{"formula": "(100) face of bare copper", "case": "ordered monolayer of the phosphonic acid C8H19O3P (R-PO(OH)2 → RPO3H* + ½ H2, R = octyl), 5.26 molecules per nm², 2 per cell", "xc": "rev-vdW-DF2", "remark": "not checked against measurements", "work function of the uncoated surface [eV]": 4.81}